Simulation summary

When an interstitial carbon atom in beta-N4Si3 [No. 176] (charge -1, spin 1/2, about Cs symmetry, nucleus: N with 1 C at 1.47 Å and 1 Si at 1.90 Å, part of the defect and with the most spin) is calculated with r2SCAN on HSE06 geometries, the ¹⁴N NQCC is -5.20 MHz and the local spin population from Voronoi analysis is 0.795 electrons.
We ran r2SCAN on HSE06 geometries on a silicon-for-aluminum substitution in wurtzite AlN (charge 0, spin 1/2, about Cs symmetry, nucleus: N with 4 Al at 1.87 to 1.88 Å, 3.52 Å from the atom with the most spin) (remark: this charge is never the stable one) and found that its ¹⁴N NQCC is -0.18 MHz and its local spin population from Voronoi analysis is 0.040 electrons.
We ran r2SCAN on HSE06 geometries on the aluminum-vacancy pair (Al_Si–V_N) in N2OSi2 [No. 36] (charge -1, spin 1/2, about C1 symmetry, nucleus: N with 3 Si at 1.70 to 1.74 Å, 1.74 Å from the atom with the most spin) and found that its ¹⁴N NQCC is -2.06 MHz and its local spin population from Voronoi analysis is 0.049 electrons.